Computed values

HISS + one-dimensional multiphonon theory with HSE06 coupling gives B on C's site in 3C-SiC (F-43m) (net spin 1 μB at charge 0 and 0 μB at charge -1) (remark: from an extrapolated curve; near or past the s-wave limit, so it only shows fast capture; such values missed their lab check badly, and real capture can be far faster) a hole capture cross section by direct multiphonon emission at 300 K for the defect in charge state -1 of 5.3e-14 cm².
r2SCAN meta-GGA gives a hydrogen–vacancy defect pair (H$_\text{i}$–v$_\text{O}$) in C-type scandium(III) oxide (charge +1, C1 symmetry, local vibrational mode: the 2nd highest of 3) (remark: the H fills the vacancy) a harmonic frequency of 960 cm^-1.
rev-vdW-DF2//r2SCAN+rVV10 predicts that the reaction O-H* + Mn(EtCp)2 → O-Mn(EtCp)* + EtCpH (first ligand exchange) on hydroxylated monoclinic HfO$_{2}$($\bar{1}$11) with 2.3 terminal and 2.3 bridging OH/nm² (1.31 nm² supercell) (remark: not checked against measurements) has an E$_{des}$ (product) of 0.36 eV.
PW6B95-D3(BJ)//ωB97X-D3(BJ) predicts that the reaction of TiF$_{4}$ with CH$_{3}$CH$_{2}$OH to form Ti(CH$_{3}$CH$_{2}$O)F$_{3}$ and HF in the gas phase (remark: the same calculation in ωB97M-V missed its lab check on activation energies) has a ΔH‡ (298 K, singlet path, vs. separated reactants) of 16.6 kJ mol⁻¹.
RPBE predicts that an ordered alloy with tellurium at a site fraction x = 1/16 on the silicon sublattice of elemental silicon (Si) (Fd$\bar{3}$m, no. 227) (electrically neutral R3m cell of Si$_{15}$Te, shear loading along [11$\bar{2}$] on (111), fully relaxed apart from the imposed shear) (remark: the cell distorts with no load, and only one orientation of that was followed; a metastable form, as the cell has a lower one with no load) has a shear stress based on instantaneous area at a shear strain γ of 1.4% of 0.49 GPa, a shear stress based on instantaneous area at a shear strain γ of 3.5% of 1.17 GPa, a shear stress based on instantaneous area at a shear strain γ of 7% of 2.19 GPa, a shear stress based on instantaneous area at a shear strain γ of 8.8% of 2.61 GPa, a shear stress based on instantaneous area at a shear strain γ of 10.5% of 2.95 GPa and a shear stress based on instantaneous area at a shear strain γ of 10.9% of 2.96 GPa.
LAK on r2SCAN geometries predicts that a Zn atom (bonded to 4 O; 3.80 Å from the defect) at an O vacancy holding one H (charge +1; as H on metal; the missing O was bonded to 3 In and 1 Ga; nearest metals Ga at 1.8 Å, In at 2.2 Å, In at 2.5 Å, In at 2.8 Å and In at 3.6 Å) in amorphous In-Ga-Zn oxide (In:Ga:Zn = 10:1:1) (remark: such values missed their lab check; a learned potential made the glass; the structure isn't a minimum in HSE06) has an electric quadrupole interaction constant C_Q(⁶⁷Zn) of 27.3 MHz.
HSE06 on r2SCAN+rVV10 geometries predicts that a substrate-free film with 4 layers of cations cut parallel to (001) from a theta-phase Al$_{2}$O$_{3}$ crystal (C2/m) (bare slab, Miller indices for a 11.8 × 2.9 × 5.6 Å cell) (remark: not checked against measurements; it may have no barrier to the lower form; only metastable; the k-mesh can miss a band edge) has an electron affinity (E$_{vac}$ − bulk E$_{C}$), higher-E$_{vac}$ face of 4.11 eV and an E$_{vac}$ − E$_{CBM}$(bulk) at the face with the lower vacuum level of 1.68 eV.
r2SCAN+rVV10 with HSE06 band edges predicts that molybdenum-site gadolinium (GdMo) in rhombohedral molybdenum(IV) sulfide (atoms exchanged with reservoirs of the pure elements) (remark: the guest's 4f shell is frozen; not checked against measurements) has a formation energy with the Fermi level at midgap of 0.64 eV and an equilibrium charge state for a mid-gap Fermi level of -1 e.
transition-state theory on ωB97M-V//r2SCAN+rVV10 predicts that the ligand transfer F* + SiBr(CH3)3 → Br* + SiF(CH3)3, which hands Br to a top Si atom (originally bonded to 3 O and 1 F) on α-cristobalite SiO2(101) with 4.9 F per nm² (1.63 nm² cell) (remark: r2SCAN+rVV10 missed its lab check on barriers) has a log10 of the pseudo-first-order rate constant in s⁻¹ per free site, from the gas at 1 Torr and 150 °C of -17.1, a log10 of the pseudo-first-order rate constant in s⁻¹ per free site, from the gas at 1 Torr and 250 °C of -13.7, a log10 of the pseudo-first-order rate constant in s⁻¹ per free site, from the gas at 1 Torr and 350 °C of -11.4, a log10 k (k in s⁻¹) at 150 °C, starting from the adsorbed state of -10.2, a log10 k (k in s⁻¹) at 250 °C, starting from the adsorbed state of -6.0 and a log10 k (k in s⁻¹) at 350 °C, starting from the adsorbed state of -3.1.
RPBE//rev-vdW-DF2 gives SiH$_{2}$Cl$_{2}$ adsorbed on a silicon-terminated NiSi$_{2}$(111) slab precovered with 15.6 nickel atoms per nm² (supercell area of 1.15 nm²) (remark: the same calculation in rev-vdW-DF2 missed its lab check on clean surfaces; an adsorbed state may be short-lived; it may split as it lands) an adsorption energy E$_{ads}$ (negative = bound) of -0.85 eV.
r2SCAN+rVV10//rev-vdW-DF2 predicts that the reaction SiHBr3* → SiHBr2* + Br* on W(110) (remark: the same calculation in rev-vdW-DF2 missed its lab check; it probably has a faster way to split) has an activation barrier relative to the adsorbed reactant of 0.10 eV and an E$_{TS}$ − E(gas-phase reactant) of -0.95 eV.
r2SCAN with HSE06 band edges + a polaron self-interaction correction gives Sr on Al's site in GaAl7N8 (Cm) (an ordered alloy, on the 2a site with 4 N neighbours at a mean 1.90 Å) (remark: this method missed its lab check on levels) a ZPL position for electron capture by a center of charge 0 of 3.53 eV, a relaxation energy for electron capture in charge state 0 of 0.73 eV, a mean energy of the phonons coupled to electron capture by a center of charge 0 of 69 meV, a lower bound to the Huang-Rhys S factor for electron capture at a centre in charge state 0 of 10.5, a classical activation energy for non-radiative electron capture by a centre of charge 0 of 2.68 eV and a PL FWHM (300 K, electron capture, initial charge 0) of 0.57 eV.
rev-vdW-DF2//r2SCAN+rVV10 predicts that the reaction H2O(g) → O(surface) + H2(g) on initially bare Ir(100), after adsorbing 3.4 O per nm² (1.18 nm² cell) (remark: r2SCAN+rVV10 missed its lab check) has a mean differential reaction energy over the range from zero to this coverage of 0.31 eV.
r2SCAN + T-matrix and Boltzmann transport predicts that gallium-site copper (CuGa) in gallium(III) antimonide (GaSb) (charge state -2, free-carrier scattering neglected, defect concentration 1 × 10²⁰ cm⁻³) (remark: this method missed its lab check on dopants that give free carriers; the defect's scattering is probably a little low) has a κ$_{L}$ at 200 K of 45.1 W/mK, a κ$_{L}$ at 400 K of 22.2 W/mK and a κ$_{L}$ at 600 K of 14.1 W/mK.
rev-vdW-DF2//r2SCAN+rVV10 predicts that O$_{2}$ adsorbed on GaN(10$\bar{1}$0) with one NH$_{2}$ on each top Ga and one H on each top N (adsorbed as the whole molecule, 1.01 per square nanometre) (remark: not checked against measurements) has an adsorption energy (negative if bound) of -0.12 eV.
RPBE on rescaled r2SCAN geometries predicts that the bound Ar–vacancy pair, with the vacancy on the C site, in tantalum monocarbide (TaC) (Fm$\bar{3}$m, no. 225) (Ar surrounded by 6 Ta and 12 C, including the cost of creating the vacancy, relative to gas-phase Ar and pure elemental C) (remark: not checked against measurements) has a dissolution energy neglecting zero-point vibrations of 10.09 eV and a solution energy including r2SCAN zero-point energy of 10.14 eV.
r2SCAN on HSE06 geometries gives Pd on Ge's site in rutile GeO2 (P42/mnm) (charge -1, spin 1/2, about C2h symmetry, nucleus: O with 3 Ge at 1.84 to 1.90 Å, 4.4 Å from the atom with the most spin, mean of 2 alike) (remark: in a test radical the isotropic part was over 25% off the all-electron value) an isotropic hyperfine parameter a for ¹⁷O of -22.9 MHz and an anisotropic ¹⁷O hyperfine coupling constant b (A∥ = a + 2b) of -2.12 MHz.
r2SCAN+rVV10//rev-vdW-DF2 predicts that Ru(acac)2(CO)2 adsorbed on Ru(10-15) precovered with 5.9 NH per nm² (1.69 nm² cell, acac: acetylacetonate) (remark: the same calculation in rev-vdW-DF2 missed its lab check on clean surfaces; the search may have missed a lower arrangement of the layer) has an adsorption energy E$_{ads}$ (negative = bound) of -2.81 eV.
DFT (PBEsol) predicts that a cluster of 4 Fe atoms on the bare RuAl(110) surface (most stable flat-lying geometry) has a d$_{min}$(Fe-Fe) in the cluster of 2.33 Å, a shortest adsorbate–Ru(surface) distance of 2.38 Å, a net atomic charge summed over the cluster, Bader method of -0.11 e, a net Hirshfeld spin moment of the cluster of 11.6 Bohr magnetons and a cluster–support adhesion energy, E$_{adh}$ (gas-phase cluster fixed in the adsorbed geometry as reference, positive for binding) of 10.47 eV.
HISS gives boron-site silicon (SiB) in zinc-blende boron nitride (overall spin moment 1 μB when the defect charge is 0, 0 μB when it is -1) (remark: one charge is never the lowest (negative U); such values missed their lab check) a vertical optical transition energy for electron ionization at q = -1 of 3.92 eV and a classical (Franck-Condon) emission energy for radiative hole capture at charge -1 of 2.74 eV.
r2SCAN meta-GGA gives Si on Ga's site with added H near the interface of amorphous Al2O3 on β-Ga2O3(-201) (2.3 Å on the β-Ga$_{2}$O$_{3}$ side of interface 1) (remark: one site in one model; its depth differs with its charge; not checked against measurements) a binding energy (positive if bound) relative to a free H atom (Fermi level at the VBM of β-Ga2O3) of 4.47 eV, a binding energy (positive if bound) relative to a free H atom (Fermi level at mid-gap of β-Ga2O3) of 2.96 eV and a binding energy (positive if bound) relative to a free H atom (Fermi level at the CBM of β-Ga2O3) of 1.45 eV.
r2SCAN meta-GGA predicts that a hydrogen–phosphorus defect pair (H$_\text{i}$–P$_\text{Te}$) in cadmium(II) telluride (CdTe) (charge 0, C3v symmetry, atom: the defect's H, with 1 P as neighbours) (remark: the structure may be metastable in r2SCAN) has an Einstein frequency along the stiffest axis (all other atoms fixed) of 2252 cm^-1, a ν̃_E (intermediate-stiffness axis, all other atoms fixed) of 485 cm^-1 and an Einstein wavenumber along the softest principal axis (all other atoms fixed) of 485 cm^-1.
HSE06 hybrid DFT predicts that Hf on Ga's site in zinc-blende GaP (F-43m) (charge 0, spin 1/2, about D2 symmetry, nucleus: P with 4 Ga at 2.35 to 2.36 Å, 5.97 Å from the atom with the most spin, mean of 4 alike) (remark: the isotropic part lacks core polarization) has a ³¹P A-tensor principal component of least magnitude of 6.09 MHz, a ³¹P principal hyperfine coupling constant (intermediate in magnitude) of 6.20 MHz and a ³¹P principal hyperfine coupling constant (largest in magnitude) of 8.06 MHz.
harmonic transition-state theory on RPBE//rev-vdW-DF2 gives the reaction AlH3(N(CH3)3)* → AlH3* + N(CH3)3* on Al/Sc-terminated Al3Sc(111) precovered with 2.5 Me-amd per nm² (2.03 nm² cell, Me-amd: N,N'-dimethylacetamidinate) (remark: the layer rearranges into a higher form than its reference, and a lower one may exist; only an estimate, as no saddle converged; may be too fast, as any rise to the separated fragments isn't counted) a log10 γ (reaction probability per gas-phase collision with the surface, no blocking by the layer, 300 °C) of -6.3.
rev-vdW-DF2 gives adsorbed Al(CH$_{3}$)$_{3}$ splitting into adsorbed Al(CH$_{3}$)$_{2}$ and CH$_{3}$ on Al/Ni-terminated NiAl(110) predosed with 1.2 iPr-dad per nm² (1.64 nm² cell, iPr-dad: 1,4-diisopropyl-1,4-diazabutadiene) (remark: this method missed its lab check on clean surfaces' barriers; the clean surface's cell may differ in width) a ΔE$_{TS}$ relative to the clean surface (gas-phase reference for both) of -0.05 eV.
binary-encounter-Bethe (BEB) theory on G0W0 levels//ωB97X-D3(BJ) gives gaseous APTES (name: (3-aminopropyl)triethoxysilane) (remark: not checked against measurements) a σ$_{ion}$ (total, electron impact, 70 eV) of 37.0 Å², a σ$_{ion}$ (total, electron impact, 100 eV) of 36.3 Å², a σ$_{ion}$ (total, electron impact, 200 eV) of 29.2 Å², a σ$_{ion}$ (total, electron impact, 500 eV) of 17.3 Å² and a σ$_{ion}$ (total, electron impact, 1000 eV) of 10.5 Å².
LAK on r2SCAN geometries predicts that an In atom (bonded to 5 O; to 6 O without the defect; 2.20 Å from the defect) at an O vacancy (charge +2; the missing O was bonded to 3 In; nearest metals In at 2.1 Å, In at 2.2 Å, In at 2.4 Å, In at 2.8 Å and In at 3.3 Å) in In$_{2}$O$_{3}$ (amorphous) (remark: such values missed their lab check, which had only other elements; a learned potential made the glass) has a ¹¹⁵In C_Q of -87 MHz.
r2SCAN ΔSCF on r2SCAN+rVV10 geometries gives an S atom (bonded to 2 C, and to Co of the surface) of intact adsorbed thiophene on bare Co(0001) (coverage 1.19 per nm²) (remark: not checked against measurements; at best metastable, as a reacted form is lower) a core-level S 2p3/2 binding-energy shift (relative to S bonded to 2 C in gaseous thiophene, after adding the adsorbate-free surface's work function) of -1.37 eV, an initial-state part of the S 2p3/2 shift (relative to S bonded to 2 C in gaseous thiophene, after adding the adsorbate-free surface's work function) of 1.75 eV and a final-state (screening) part of the S 2p3/2 shift (relative to S bonded to 2 C in gaseous thiophene, after adding the adsorbate-free surface's work function) of -3.12 eV.
r2SCAN meta-GGA gives lithium at an interstitial site (Li$_\text{i}$) in titanium monocarbide (TiC) (Fm$\bar{3}$m, no. 225) a Li Bader charge of 0.76 e, a magnetic moment on the Li atom of 0 Bohr magnetons, a relaxation volume of 8.4 Å3, a minimum Li-C distance of 1.89 Å and a minimum Li-Ti distance of 2.06 Å.
HSE06 hybrid DFT gives Li on Ga's site in luzonite Ga3AlAs4 (P-43m) (an ordered alloy) (remark: may be too deep; a less sure level) a (-/2-) defect level above the top of the valence band of 0.52 eV and a (-/2-) defect level below the bottom of the conduction band of 1.15 eV.
r2SCAN-D4//ωB97X-D3(BJ) predicts that the gas-phase dissociation Sn(MeCp)2 → Sn(MeCp) + MeCp (remark: not checked against measurements) has an energy required to break the bond at T = 0 K of 2.51 eV.
r2SCAN meta-GGA gives Cu on Hf's site in HfSiO4 (I41/amd) (net spin 2 μB at charge -1 and 1 μB at charge -2) (remark: such energies were too low in their lab check) an E$_{em}$ for electron capture at q = -1 (vertical, if radiative) of 3.60 eV, a vertical optical transition energy for electron ionization at q = -2 of 5.54 eV, a classical (Franck-Condon) emission energy for radiative hole capture at charge -2 of 0.45 eV and a vertical hole photoionization energy of the defect in charge state -1 of 2.39 eV.